First-principles data

We ran HSE06 hybrid DFT on MgScCu4 in F-43m, no. 216 (+2% uniaxial strain along [111]) and found that its density of states within about 0.2 eV of the Fermi level is 0.422 states/eV per atom, its energy relative to the unstrained cell is 2.675 meV/atom and its uniaxial stress, positive in tension is 2.922 GPa. We ran DFT (PBEsol) on ZnIr2Sn2 in P-3m1, no. 164 (on the lattice of MgIr2Sn2) and found that its resistivity times mean free path, ρλ (along c) is 20.52 10⁻¹⁶ Ω m². We ran MACE-MPA-0 (machine-learned potential) on TaMo6 in R-3m, no. 166 (+2% biaxial strain in the (0001) plane, other dimensions held) and found that its lowest optical phonon at the zone centre (negative if imaginary) is 135.7 cm⁻¹. We ran DFT (PBEsol) on BeCd3S2Te2 in R3m, no. 160 and found that its bulk modulus is 53 GPa. We ran DFT (PBEsol) on beryllium telluride in F-43m, no. 216 and found that its volume is 22.0 Å³ per atom. We ran HSE06 hybrid DFT on Cd2MnI5Cl in Cm, no. 8 and found that its magnetic moment is 0.56 μB per atom. We ran r2SCAN+rVV10 on NiPdP in P-62m and found that its volume is 12.8 Å³ per atom. We ran LC-ωPBE+SOC on K2CaPbBr6 in R3, no. 146 and found that its calculated smallest direct gap is 8.769 eV, its shear modulus (Hill average) is 7.15 GPa, its Young's modulus (Hill average) is 19.21 GPa, its elastic constant C11 is 32.23 GPa, its elastic constant C12 is 18.71 GPa and its elastic constant C13 is 15.95 GPa. When CuSc2O in R3m, no. 160 (+1.5% biaxial strain in the (0001) plane) is calculated with HSE06 hybrid DFT, the density of states within about 0.2 eV of the Fermi level is 0.519 states/eV per atom, the mean Fermi velocity is 2.889 10⁵ m/s, the energy relative to the unstrained cell is 4.424 meV/atom and the mean in-plane stress, positive in tension is 3.106 GPa. When NbPd6Sn in P4/mmm is calculated with WC, the calculated band gap is 0.00 eV. When CrGe2 in P6222 is calculated with SevenNet-l3i5 (machine-learned potential), the volume is 14.4 Å³ per atom. When CaIrSn in P4/nmm, no. 129 (+3% biaxial strain in the (001) plane, other dimensions held) is calculated with PET-OMat-S (machine-learned potential), the energy relative to the unstrained cell is 21.79 meV/atom and the mean in-plane stress, positive in tension is 4.463 GPa.